Calculated properties

LAK on r2SCAN geometries gives a Ga atom (neighbours O at 1.85, 1.86 and 1.87 Å; nearest metal Zn at 2.74 Å; 2.48 Å from the defect) with the most spin in its sphere at an O vacancy holding one H (charge 0; as H on metal; the missing O was bonded to 3 Ga; nearest metals Ga at 1.9 Å, Ga at 1.9 Å, Ga at 2.5 Å, Ga at 3.3 Å and Ga at 3.3 Å) in In-Ga-Zn oxide (amorphous, 1:3:2 metal atomic ratio) (remark: not checked against measurements; a learned potential made the glass; the isotropic part lacks core polarization; this form is never the stable one in HSE06) an isotropic component of the ⁶⁹Ga hyperfine coupling tensor of 1759 MHz, a smallest-magnitude ⁶⁹Ga A-tensor principal value of 1687 MHz, a principal ⁶⁹Ga hyperfine coupling constant of intermediate magnitude of 1691 MHz and a largest-magnitude principal component of the gallium-69 hyperfine interaction of 1899 MHz. DFT-r2SCAN gives a Ga atom (neighbours O at 1.82, 1.87 and 1.90 Å; nearest metal Zn at 2.74 Å; 2.55 Å from the defect) with the most spin in its sphere at interstitial H (charge 0; as a hydroxyl; nearest metals Ga at 2.4 Å, Zn at 2.5 Å, Ga at 2.6 Å, Zn at 2.7 Å and Zn at 2.8 Å) in amorphous ternary oxide containing gallium and zinc in a mole ratio of 1 to 2 (remark: not checked against measurements; a learned potential made the glass; this method's Ga and In couplings were 30 to 70% too small in two measured radicals; the isotropic part lacks core polarization; this form is never the stable one in HSE06) an isotropic component of the ⁶⁹Ga hyperfine coupling tensor of 1716 MHz, a smallest-magnitude ⁶⁹Ga A-tensor principal value of 1653 MHz, a principal ⁶⁹Ga hyperfine coupling constant of intermediate magnitude of 1655 MHz and a largest-magnitude principal component of the gallium-69 hyperfine interaction of 1841 MHz. DFT-r2SCAN gives a Ga atom (neighbours O at 1.84, 1.85, 1.89 and 1.89 Å; nearest metal Zn at 2.76 Å; 3.62 Å from the defect) at interstitial H (charge 0; as H on metal; nearest metals Zn at 1.8 Å, Zn at 1.9 Å, Zn at 3.0 Å, Ga at 3.2 Å and Zn at 3.3 Å) in amorphous Ga-Zn oxide (Ga:Zn = 1:1) (remark: a learned potential made the glass; the structure isn't a minimum in HSE06; this method's Ga and In couplings were 30 to 70% too small in two measured radicals; the isotropic part lacks core polarization; this form is never the stable one in HSE06) an isotropic component of the ⁶⁹Ga hyperfine coupling tensor of -18.7 MHz, a smallest-magnitude ⁶⁹Ga A-tensor principal value of -17.2 MHz, a principal ⁶⁹Ga hyperfine coupling constant of intermediate magnitude of -18.8 MHz and a largest-magnitude principal component of the gallium-69 hyperfine interaction of -19.9 MHz. HSE06 on r2SCAN geometries gives a Ga atom (neighbours O at 1.83, 1.85, 1.88 and 1.90 Å; nearest metal Ga at 3.05 Å; 4.72 Å from the defect) at an O vacancy (charge +1; the missing O was bonded to 3 Ga; nearest metals Ga at 1.7 Å, Ga at 1.9 Å, Ga at 2.3 Å, In at 3.5 Å and Ga at 3.7 Å) in amorphous ternary oxide containing indium and gallium in a mole ratio of 1 to 5 (remark: not checked against measurements; a learned potential made the glass; this method's Ga and In couplings were 30 to 70% too small in two measured radicals; the isotropic part lacks core polarization; this form is never the stable one in HSE06) an isotropic component of the ⁶⁹Ga hyperfine coupling tensor of 38.3 MHz, a smallest-magnitude ⁶⁹Ga A-tensor principal value of 35.8 MHz, a principal ⁶⁹Ga hyperfine coupling constant of intermediate magnitude of 36.0 MHz and a largest-magnitude principal component of the gallium-69 hyperfine interaction of 42.9 MHz. LAK on r2SCAN geometries gives a Ga atom (neighbours O at 1.89 and 1.92 Å; H at 1.58 Å; nearest metal Ga at 3.03 Å; 1.2 Å from the defect) with the most spin in its sphere at an O vacancy holding one H (charge 0; as H on metal; the missing O was bonded to 2 Ga; nearest metals Ga at 1.2 Å, Ga at 2.2 Å, Ga at 3.2 Å, Ga at 3.5 Å and Ga at 3.5 Å) in amorphous-phase Ga2O3 (remark: not checked against measurements; a learned potential made the glass; the isotropic part lacks core polarization; this form is never the stable one in HSE06) an isotropic component of the ⁶⁹Ga hyperfine coupling tensor of 1568 MHz, a smallest-magnitude ⁶⁹Ga A-tensor principal value of 1462 MHz, a principal ⁶⁹Ga hyperfine coupling constant of intermediate magnitude of 1470 MHz and a largest-magnitude principal component of the gallium-69 hyperfine interaction of 1770 MHz. LAK on r2SCAN geometries gives a Ga atom (neighbours O at 1.85, 1.87 and 1.87 Å; H at 1.61 Å; nearest metal Ga at 2.79 Å; 1.61 Å from the defect) at an O vacancy holding one H (charge 0; as H on metal; the missing O was bonded to 2 Ga and 1 Zn; nearest metals Ga at 1.6 Å, Ga at 1.8 Å, Zn at 2.2 Å, Ga at 2.9 Å and Ga at 3.1 Å) in amorphous Ga-Zn oxide (Ga:Zn = 5:1) (remark: not checked against measurements; a learned potential made the glass; it may ionize in a larger cell; the isotropic part lacks core polarization; this form is never the stable one in HSE06) an isotropic component of the ⁶⁹Ga hyperfine coupling tensor of -225 MHz, a smallest-magnitude ⁶⁹Ga A-tensor principal value of -197 MHz, a principal ⁶⁹Ga hyperfine coupling constant of intermediate magnitude of -237 MHz and a largest-magnitude principal component of the gallium-69 hyperfine interaction of -242 MHz. LAK on r2SCAN geometries gives a Ga atom (neighbours O at 1.83, 1.85, 1.86 and 1.92 Å; nearest metal Zn at 2.89 Å; 6.32 Å from the defect) at an O vacancy holding one H (charge 0; as H on metal; the missing O was bonded to 3 In and 1 Zn; nearest metals In at 2.1 Å, Zn at 2.3 Å, In at 2.5 Å, In at 2.8 Å and Ga at 3.0 Å) in amorphous-phase InGaZnO4 (remark: not checked against measurements; a learned potential made the glass; the isotropic part lacks core polarization; this form is never the stable one in HSE06) an isotropic component of the ⁶⁹Ga hyperfine coupling tensor of -68.8 MHz, a smallest-magnitude ⁶⁹Ga A-tensor principal value of -58.1 MHz, a principal ⁶⁹Ga hyperfine coupling constant of intermediate magnitude of -74.0 MHz and a largest-magnitude principal component of the gallium-69 hyperfine interaction of -74.1 MHz. LAK on r2SCAN geometries gives the metal with the most spin at an O vacancy (charge +1) in In-Ga-Zn oxide (amorphous, 1:2:1 metal atomic ratio) (remark: not checked against measurements; a learned potential made the glass; the isotropic part lacks core polarization; such forms are almost never the stable ones; some sites aren't minima in HSE06) an isotropic ⁶⁹Ga hyperfine coupling (mean over 24 sites where that is Ga) of 2119 MHz, an isotropic ⁶⁹Ga hyperfine coupling (lowest of 24 sites where that is Ga) of 739 MHz, an isotropic ⁶⁹Ga hyperfine coupling (highest of 24 sites where that is Ga) of 3916 MHz and a scatter (1σ) of the isotropic ⁶⁹Ga hyperfine coupling (over 24 sites where that is Ga) of 1012 MHz. LAK on r2SCAN geometries predicts that a Ga atom (neighbours O at 1.81, 1.83 and 1.88 Å; nearest metal Zn at 2.88 Å; 1.75 Å from the defect) with the most spin in its sphere at an O vacancy holding one H (charge 0; as H on metal; the missing O was bonded to 1 In, 1 Ga and 1 Zn; nearest metals Ga at 1.7 Å, In at 1.8 Å, Zn at 2.1 Å, Ga at 3.5 Å and Zn at 3.6 Å) in amorphous In-Ga-Zn oxide (In:Ga:Zn = 1:4:1) (remark: not checked against measurements; a learned potential made the glass; it may ionize in a larger cell; the isotropic part lacks core polarization; this form is never the stable one in HSE06) has an isotropic component of the ⁶⁹Ga hyperfine coupling tensor of 1219 MHz, a smallest-magnitude ⁶⁹Ga A-tensor principal value of 1162 MHz, a principal ⁶⁹Ga hyperfine coupling constant of intermediate magnitude of 1164 MHz and a largest-magnitude principal component of the gallium-69 hyperfine interaction of 1331 MHz. LAK on r2SCAN geometries predicts that a Ga atom (neighbours O at 1.86, 1.86, 1.95 and 1.98 Å; nearest metal Ga at 2.81 Å; 1.9 Å from the defect) at an O vacancy (charge +1; the missing O was bonded to 3 Ga; nearest metals Ga at 1.8 Å, Ga at 1.9 Å, Ga at 2.7 Å, Ga at 3.4 Å and Zn at 3.4 Å) in amorphous ternary oxide containing gallium and zinc in a mole ratio of 2 to 1 (remark: not checked against measurements; a learned potential made the glass; the isotropic part lacks core polarization; this form is never the stable one in HSE06) has an isotropic component of the ⁶⁹Ga hyperfine coupling tensor of 1090 MHz, a smallest-magnitude ⁶⁹Ga A-tensor principal value of 1051 MHz, a principal ⁶⁹Ga hyperfine coupling constant of intermediate magnitude of 1054 MHz and a largest-magnitude principal component of the gallium-69 hyperfine interaction of 1166 MHz. HSE06 on r2SCAN geometries predicts that the metal with the most spin at an O vacancy holding one H (charge 0; with one electron trapped on metals) in amorphous In-Ga-Zn oxide (In:Ga:Zn = 1:3:6) (remark: not checked against measurements; a learned potential made the glass; this method's Ga and In couplings were 30 to 70% too small in two measured radicals; the isotropic part lacks core polarization; such forms are almost never the stable ones; some sites may ionize in a larger cell) has an isotropic ⁶⁹Ga hyperfine coupling (mean over 9 sites where that is Ga) of 1858 MHz, an isotropic ⁶⁹Ga hyperfine coupling (lowest of 9 sites where that is Ga) of 1046 MHz, an isotropic ⁶⁹Ga hyperfine coupling (highest of 9 sites where that is Ga) of 2693 MHz and a scatter (1σ) of the isotropic ⁶⁹Ga hyperfine coupling (over 9 sites where that is Ga) of 692 MHz.